First-principles data

G0W0@ωB97X-D3(BJ)//ωB97X-D3(BJ) gives gaseous CuCp(py) (name: (cyclopentadienyl)(pyridine)copper) (remark: not checked against measurements) a binding energy of occupied level 13, counted from the highest, with levels of like energy grouped of 14.6 eV, a binding energy of occupied level 14, counted from the highest, with levels of like energy grouped of 15.2 eV, a binding energy of occupied level 15, counted from the highest, with levels of like energy grouped of 15.7 eV, a binding energy of occupied level 16, counted from the highest, with levels of like energy grouped of 16.4 eV, a binding energy of occupied level 17, counted from the highest, with levels of like energy grouped of 16.8 eV and a binding energy of occupied level 18, counted from the highest, with levels of like energy grouped of 17.0 eV.

r²SCAN on r²SCAN+rVV10 geometries gives an O atom (bonded to H and C; donating an H bond to O) of intact adsorbed hexafluoroacetylacetone (enol) on bare In0.5Ga0.5As(110) (coverage 0.69 per nm²) (remark: the alloy is an ordered stand-in) a ground-state QTAIM charge of O of -1.24 e, a Bader charge of O with the core hole (hole charge included) of -0.76 e and a Bader electrons gained by the adsorbate upon core-hole creation (overestimates the charge transfer) of 0.37.

r²SCAN predicts that an O atom (bonded to 3 In; 3.17 Å from the defect) at an O vacancy holding two H (charge +2; as one H on metal and a hydroxyl; the missing O was bonded to 2 In and 2 Zn; nearest metals Zn at 1.9 Å, In at 2.4 Å, Zn at 2.7 Å, In at 2.7 Å and Zn at 3.1 Å) in a-InZnO (In:Zn = 1:2) (remark: not checked against measurements; a learned potential made the glass; without the cell's charged background, about 0.2 eV higher per unit of positive charge; with the core hole its sign may differ) has a ΔE$_{B}$(O 1s, initial state) with respect to the pristine-film O average of -0.18 eV and an initial-state O 1s core-level shift (CLS) from the same atom's binding energy in the pristine structure of -0.03 eV.

DD-PBE0 on HSE06 geometries predicts that a pair made of Ta on the Zr site and Mg on the Zr site in monoclinic ZrO$_{2}$ (charge 0, spin 1/2, about C1 symmetry, nucleus: Zr with 7 O at 2.03 to 2.27 Å, 2.2 Å from the atom with the most spin) (remark: this charge is never the stable one) has a ⁹¹Zr quadrupole coupling constant C$_{Q}$ of 16.9 MHz and a net unpaired spin inside the atomic Voronoi polyhedron of -0.012 electrons.

HSE06 on r²SCAN geometries predicts that an In atom (bonded to 5 O; 3.98 Å from the defect) at an O vacancy (charge +2; the missing O was bonded to 1 In and 2 Ga; nearest metals Ga at 2.6 Å, In at 2.6 Å, Ga at 2.8 Å, Ga at 3.0 Å and Ga at 3.2 Å) in a-In–Ga–Zn–O with cation ratio In:Ga:Zn = 1:4:1 (remark: such values missed their lab check, which had only other elements; a learned potential made the glass; the sign means little, as η is near 1) has a ¹¹⁵In quadrupolar coupling constant C_Q of 71 MHz.

RPBE//r²SCAN+rVV10 gives the reaction O-Sn(NMe2)3* + N2H4 → O-Sn(NMe2)2(NHNH2)* + HNMe2 (co-reactant's ligand exchange; following O-H* + Sn(NMe2)4 → O-Sn(NMe2)3* + HNMe2; the grafted Sn is bonded to one O of the surface) on α-cristobalite SiO2(101) with 4.9 single silanols per nm² (1.63 nm² cell) (remark: r2SCAN+rVV10 missed its lab check on barriers; a barrierless path may exist) an activation barrier (largest energy increase from a minimum to a saddle) of 0.10 eV, an E$_{TS}$ relative to the separated reactants of 0.10 eV, a reverse energy barrier, maximum climb from a local minimum to a saddle point of 0.07 eV and an effective activation barrier E$_{eff}$ (maximum height of any state above any preceding state, desorption included) of 0.10 eV.

r²SCAN+rVV10//rev-vdW-DF2 gives the reaction 1/4 [Al(N(CH3)2)3]2(g) + Cu(P(CH3)3)Cp(g) → Cu(s) + 1/2 Al(N(CH3)2)2Cp(g) + 1/2 CpH(g) + P(CH3)3(g) + 1/2 CH3NCH2(g) (remark: this method missed its lab check, putting depositions too far uphill) a reaction energy (electronic) of 0.94 eV, a reaction Gibbs energy at 200 °C with all gaseous species at partial pressures of 1 bar of -0.09 eV, a reaction Gibbs energy at 300 °C with all gaseous species at partial pressures of 1 bar of -0.29 eV and a reaction Gibbs energy at 400 °C with all gaseous species at partial pressures of 1 bar of -0.47 eV.

PBEsol gives boron diffusion along the CSL heterointerface of Cu(111) and β-phase Si$_{3}$N$_{4}$(0001) (matched at 9:1 surface cells, rotated by 0°, Si3N4 strained by -0.3% and -0.3%) (remark: the same calculation in r2SCAN missed its lab check; an idealized interface; a path might leave an antisite behind) a sum of migration energy along [-101] and any defect formation energy of 1.20 eV, a sum of migration energy along [1-21] and any defect formation energy of 1.20 eV, a minimum activation energy over directions, referenced to bulk diffusion of 0.23 eV and an activation energy in the easiest direction minus the bulk value, plus the segregation energy of -0.77 eV.

r²SCAN+rVV10 gives polar orthorhombic (Pca21) HfO2 with Ce on 6.25% of the cation sites ((001) film at +3% biaxial strain, one quasi-random Hf30Ce2O64 cell, uniform polarization reversal with the polar and spacer layers swapping roles) (remark: not checked against measurements) a total energy change on polarization reversal with the dopant configuration frozen of 0.0 meV per formula unit and a ½ΔP on switching, c-axis component of 39.3 μC cm⁻².

r²SCAN gives VN (space group Fm-3m) (in tension along [111], other stresses relaxed) (remark: in r2SCAN the structure is unstable, or nearly so, even before it's strained) a Cauchy stress at 30% tensile strain of 88.6 GPa, a Cauchy stress at 32.5% tensile strain of 94.4 GPa, a Cauchy stress at 35% tensile strain of 99.9 GPa, a Cauchy stress at 37.5% tensile strain of 104.8 GPa, a Cauchy stress at 40% tensile strain of 108.9 GPa and a Cauchy stress at 42.5% tensile strain of 111.9 GPa.

HSE06 ΔSCF on r²SCAN geometries gives a pair made of an O self-interstitial and Hf on the La site in A-type La$_{2}$O$_{3}$ (charge -1, atom: Hf with 5 O at 1.95 to 2.20 Å, part of the defect) (remark: such values missed their lab check, which had only other elements; the frozen core may make Hf's shifts 10 to 20% too large) a Hf 4f binding energy minus that of hafnium substituting for lanthanum in charge state +1 of -0.76 eV.

HSE06 on r²SCAN geometries gives an O atom (bonded to 1 In, 1 Ga and 1 Zn; 3.74 Å from the defect) at an O vacancy (charge +2; the missing O was bonded to 2 Ga and 1 Zn; nearest metals Zn at 2.6 Å, Ga at 2.9 Å, Ga at 3.0 Å, Zn at 3.1 Å and Zn at 3.2 Å) in a-In–Ga–Zn–O with cation ratio In:Ga:Zn = 1:1:2 (remark: such values missed their lab check; a learned potential made the glass; includes a lasting rearrangement of the glass) a C_Q(¹⁷O) of 4.43 MHz.

r²SCAN predicts that amorphous Ir$_{45}$Ta$_{55}$ with one Ir atom replaced by Be (mean over sites) (remark: not checked against measurements; a learned potential made the glass; only 2 sites gave a value; sites were chosen for an easy hop of the host's atom) has a solute–vacancy binding energy for an adjacent Ir vacancy (positive = attraction) of -0.12 eV and a ΔE‡ for the hop into a neighboring Ir vacancy of 1.30 eV.

B3LYP-D4/C-PCM gives the second transition state in the aqueous cleavage of the Si-N bond of Si(NH2)2(OH)-NHSiH3 (a cluster model of silicon nitride) by HF2⁻ (1 further explicit water, etchant at 1 mol/L, associative path; at this point: H transfer) a Si(central)–N(leaving) bond length of 1.805 Å and an imaginary frequency magnitude of 641 1/cm.

HSE06 gives As on Ga's site next to B on Ga's site in zinc-blende GaAs (space group F-43m) (in its lowest form at each charge) a lowest diagonal component of the elastic dipole tensor in its principal axes, for charge state +2 and a Fermi level at the valence band edge (positive if it swells the crystal) of -7.3 eV, a P$_{2}$ (principal elastic dipole components ordered P$_{1}$ ≤ P$_{2}$ ≤ P$_{3}$, positive = expansive), q = +2, E$_{F}$ = E$_{VBM}$ of -7.1 eV and a highest principal component of the elastic dipole tensor, P$_{max}$ (charge state +2, Fermi level at the valence band maximum, positive for expansion of the host) of -6.7 eV.

r²SCAN+rVV10//rev-vdW-DF2 gives the reaction CCHCHO* → CCHCO* + H* on Pt(111) (remark: the same calculation in rev-vdW-DF2 missed its lab check) an activation energy (E$_{a}$) relative to the adsorbed reactant state of 0.59 eV.

r²SCAN ΔSCF predicts that an In atom (neighbours O at 2.06, 2.10, 2.18 and 2.29 Å; H at 1.74 Å; nearest metal In at 3.20 Å; 1.74 Å from the defect) at an O vacancy holding one H (charge -1; as H on metal; the missing O was bonded to 4 In; nearest metals In at 1.7 Å, In at 2.3 Å, In at 2.4 Å, In at 2.7 Å and In at 3.2 Å) in amorphous In-Ga oxide (In:Ga = 3:1) (remark: not checked against measurements; a learned potential made the glass; it may ionize in a larger cell; metals trap two of the electrons, and in HSE06 such forms are almost never as stable as charge +1; without the cell's charged background, about 0.2 eV higher per unit of positive charge) has an In 3d chemical shift in binding energy, referenced to the average of all In sites in the defect-free film of -0.51 eV.

HSE06 ΔSCF on r²SCAN geometries gives an O atom (of a hydroxyl; neighbours Ga at 1.90 Å (which has 4 O), Ga at 1.95 Å (5 O); H at 1.002 Å; 1.0 Å from the defect) at interstitial H (charge +1; as a hydroxyl; nearest metals Ga at 2.2 Å, Ga at 2.4 Å, Ga at 2.5 Å, In at 2.9 Å and Ga at 3.3 Å) in a-InGaO (In:Ga = 1:2) (remark: a learned potential made the glass; without the cell's charged background, about 0.2 eV higher per unit of positive charge) an O 1s chemical shift in binding energy, referenced to the average of all O sites in the defect-free film of 1.48 eV.

r²SCAN predicts that a Zn atom (bonded to 4 O; 3.86 Å from the defect) at an O vacancy holding one H (charge +1; as H on metal; the missing O was bonded to 2 In and 2 Zn; nearest metals Zn at 1.9 Å, Zn at 1.9 Å, In at 2.1 Å, In at 2.5 Å and Zn at 3.7 Å) in a-In–Ga–Zn–O with cation ratio In:Ga:Zn = 3:1:1 (remark: such values missed their lab check; a learned potential made the glass) has a ⁶⁷Zn quadrupole coupling constant (C_Q) of 20.3 MHz and an electric-field-gradient (EFG) asymmetry η of 0.57.

RPBE//rev-vdW-DF2 gives SiHI$_{3}$* → SiI$_{3}$* + H* on the Mo/Si-terminated (110) surface of tetragonal MoSi$_{2}$ (remark: it probably has a faster way to split) an activation energy (E$_{a}$) relative to the adsorbed reactant state of 0.43 eV and a transition-state energy relative to the gas-phase reactant of -0.99 eV.

r²SCAN predicts that S substitutional for Si at the C11b WSi$_{2}$ (211) twin boundary (one solute atom per 0.85 nm²) (remark: not checked against measurements) has an energy of the solute at its most stable segregation site minus that on a substitutional site in bulk WSi$_{2}$ of -1.31 eV.

HSE06 predicts that near-interface Hf_Si in the HfO$_{2}$/Si(001) system (0.4 Å into the amorphous HfO2 from interface 2, the lower (001) face of Si against HfO2, at a site bonded to 2 O + 2 Si) (remark: one site in one model; one charge is only metastable; the glass itself may hold the carrier; includes a wider rearrangement of the stack; this method missed its lab check; includes rebonding) has an energy level above the valence band of silicon for a vertical change of charge state from -1 to 0 of 1.07 eV, an ionic relaxation energy in charge state 0 after a vertical transition from charge state -1 of 0.63 eV and a mass-weighted displacement ΔQ between charge states 0 and -1 of 17.8 amu^½ Å.

LAK on r²SCAN geometries predicts that an O atom (neighbours Ga at 1.85 Å (which has 4 O), Zn at 1.93 Å (4 O), Zn at 2.08 Å (4 O); 2.67 Å from the defect) at interstitial H (charge -1; as H on metal; nearest metals Zn at 1.6 Å, Zn at 1.7 Å, Zn at 2.8 Å, Zn at 3.1 Å and Zn at 3.2 Å) in amorphous Ga-Zn oxide (Ga:Zn = 1:5) (remark: such values missed their lab check; a learned potential made the glass; usually not the lowest form at this charge; includes a lasting rearrangement of the glass) has a C_Q(¹⁷O) of 5.29 MHz and an electric-field-gradient (EFG) asymmetry η of 0.68.

DD-PBE0 on r²SCAN+rVV10 geometries predicts that perovskite BaZrO$_{3}$ doped with La and K on the Ba site (1 and 1 per 8 formula units, respectively) (lowest arrangement found, stress-free, space group P-4m2) (remark: not checked against measurements) has a computed bandgap energy of 5.22 eV.

RPBE//rev-vdW-DF2 gives the elementary step CHCNH* → CHCN* + H* at the Co/Si-terminated (110) surface of CoSi$_{2}$ an activation energy (E$_{a}$) relative to the adsorbed reactant state of 1.11 eV.

ωB97M-V//ωB97X-D3(BJ) predicts that the gas-phase dissociation Hf(NMe2)3(OAc) → Hf(NMe2)3 + OAc (remark: not checked against measurements) has a ΔE$_{diss}$(0 K) of 6.03 eV.

r²SCAN+rVV10 predicts that K in an interstitial position in antimonselite (Sb$_{2}$Se$_{3}$) (remark: this charge state isn't settled) has a potassium Bader net charge at a total defect charge of -1 of 0.73 e.

DD-PBE0 on HSE06 geometries predicts that a pair made of Y on the Zr site and La on the Zr site in HfZrO$_{4}$ (space group Pc) (polar orthorhombic phase, Hf and Zr in alternate (001) planes, charge -1, spin 1/2, about C1 symmetry, nucleus: Hf with 7 O at 2.03 to 2.26 Å, 2.06 Å from the atom with the most spin) (remark: this charge is never the stable one) has a net unpaired spin inside the atomic Voronoi polyhedron of -0.012 electrons.

HSE06 predicts that a pair made of H in an interstitial position and Mg on the Ti site in rutile TiO$_{2}$ (charge 0, spin 1/2, about C1 symmetry, nucleus: O with 3 Ti at 1.92 to 2.01 Å, 2.69 Å from the atom with the most spin) (remark: this charge is never the stable one) has an oxygen-17 hyperfine interaction tensor eigenvalue closest to zero of 0.19 MHz, an oxygen-17 hyperfine interaction tensor eigenvalue with the middle absolute value of 0.34 MHz, a ¹⁷O HFC principal value A$_{ii}$ (greatest in magnitude) of -12.1 MHz and a core spin-polarisation contribution to A$_{iso}$(¹⁷O) of 3.34 MHz.

r²SCAN+rVV10 gives the ligand transfer F* + In(CH3)3 → CH3* + InF(CH3)2, which hands CH3 to the added Al atom (originally bonded to 5 F) on α-AlF3(01-12) with one added AlF3 unit (1.92 nm² cell) a length of the newly formed C-Al bond in the product of 1.91 Å.

LAK on r²SCAN geometries predicts that an O atom (bonded to 4 Zn; 3.98 Å from the defect) at interstitial H (charge -1; as a hydroxyl; nearest metals Ga at 2.3 Å, Zn at 2.3 Å, Zn at 2.6 Å, Zn at 2.7 Å and Zn at 2.8 Å) in amorphous In-Ga-Zn oxide (In:Ga:Zn = 1:3:6) (remark: such values missed their lab check; a learned potential made the glass; metals trap two of the electrons, and in HSE06 such forms are almost never as stable as charge +1) has a C_Q(¹⁷O) of 1.52 MHz.

r²SCAN+rVV10 predicts that a vacuum-separated ZrO$_{2}$ (-111) slab containing 6 cation layers and constructed from the monoclinic structure (space group P21/c) (bare, doped with 1 Nb for Zr and 1 N for O per 44 Å² cell, dopants in the second cation layer) (remark: not checked against measurements) has a mean change on doping in the bond vectors of cation layer 1, counted from the face near the dopants of 0.07 Å, a mean change on doping in the bond vectors of cation layer 2, counted from the face near the dopants of 0.10 Å, a mean change on doping in the bond vectors of cation layer 3, counted from the face near the dopants of 0.04 Å, a mean change on doping in the bond vectors of cation layer 4, counted from the face near the dopants of 0.02 Å, a mean change on doping in the bond vectors of cation layer 5, counted from the face near the dopants of 0.01 Å and a mean change on doping in the bond vectors of cation layer 6, counted from the face near the dopants of 0.01 Å.